- amorphous InGaZnO4 of low density (5.53 g/cm³), In atom (neighbours O at 2.05, 2.07, 2.11 and 2.12 Å; nearest metal Zn at 3.09 Å; 2.28 Å from the defect) at an O vacancy (charge +1; the missing O was bonded to 1 In, 1 Ga and 2 Zn; nearest metals Ga at 1.8 Å, Zn at 2.0 Å, In at 2.3 Å, Zn at 2.6 Å and Ga at 3.5 Å): LAK on r²SCAN geometries (remark: not checked against measurements; a learned potential made the glass; the isotropic part lacks core polarization; this form is never the stable one in HSE06) isotropic hyperfine constant A_iso of ¹¹⁵In 343 MHz, weakest principal hyperfine coupling to the indium-115 nucleus 329 MHz, middle eigenvalue of the In-115 hyperfine matrix (ordered by magnitude) 332 MHz, largest-magnitude principal value of the ¹¹⁵In hyperfine tensor 368 MHz
- amorphous indium gallium oxide with an atomic In:Ga ratio of 1:2, In atom (neighbours O at 2.06, 2.10, 2.14, 2.15 and 2.16 Å; nearest metal Ga at 3.13 Å; 3.86 Å from the defect) at an O vacancy (charge +1; the missing O was bonded to 1 In and 2 Ga; nearest metals In at 2.1 Å, Ga at 2.3 Å, Ga at 2.4 Å, In at 3.1 Å and Ga at 3.5 Å): r2SCAN meta-GGA (remark: not checked against measurements; a learned potential made the glass; this method's Ga and In couplings were 30 to 70% too small in two measured radicals; the isotropic part lacks core polarization; this form is never the stable one in HSE06) isotropic hyperfine constant A_iso of ¹¹⁵In 73.5 MHz, weakest principal hyperfine coupling to the indium-115 nucleus 72.8 MHz, middle eigenvalue of the In-115 hyperfine matrix (ordered by magnitude) 73.2 MHz, largest-magnitude principal value of the ¹¹⁵In hyperfine tensor 74.5 MHz
- amorphous In-Ga-Zn oxide (In:Ga:Zn = 3:2:1), In atom (neighbours O at 2.02, 2.10, 2.10 and 2.16 Å; nearest metal In at 3.34 Å; 4.11 Å from the defect) at an O vacancy (charge +1; the missing O was bonded to 3 In and 1 Ga; nearest metals In at 1.6 Å, Ga at 2.0 Å, In at 2.5 Å, In at 2.7 Å and Zn at 3.3 Å): LAK on r²SCAN geometries (remark: not checked against measurements; a learned potential made the glass; it may ionize in a larger cell; the isotropic part lacks core polarization; this form is never the stable one in HSE06) isotropic hyperfine constant A_iso of ¹¹⁵In 440 MHz, weakest principal hyperfine coupling to the indium-115 nucleus 437 MHz, middle eigenvalue of the In-115 hyperfine matrix (ordered by magnitude) 438 MHz, largest-magnitude principal value of the ¹¹⁵In hyperfine tensor 445 MHz
- amorphous In-Ga oxide (In:Ga = 1:1), In atom (neighbours O at 2.07, 2.13, 2.14, 2.31, 2.40 and 2.44 Å; nearest metal In at 3.11 Å; 4.79 Å from the defect) at an O vacancy (charge +1; the missing O was bonded to 3 In; nearest metals In at 2.0 Å, In at 2.0 Å, In at 2.4 Å, Ga at 3.2 Å and In at 3.5 Å): LAK on r²SCAN geometries (remark: not checked against measurements; a learned potential made the glass; the isotropic part lacks core polarization; this form is never the stable one in HSE06) isotropic hyperfine constant A_iso of ¹¹⁵In 101 MHz, weakest principal hyperfine coupling to the indium-115 nucleus 96.0 MHz, middle eigenvalue of the In-115 hyperfine matrix (ordered by magnitude) 97.0 MHz, largest-magnitude principal value of the ¹¹⁵In hyperfine tensor 110 MHz